Simulation summary

Within DFT-HSE06, a manganese interstitial in c-BP is found to have a distance between Mn and its nearest neighbor B in the +2 charge state of 2.06 angstrom, a distance between Mn and its nearest neighbor B in the +1 charge state of 2.04 angstrom, a distance between Mn and its nearest neighbor B in the 0 charge state of 2.01 angstrom and a distance between Mn and its nearest neighbor B in the -1 charge state of 2.01 angstrom.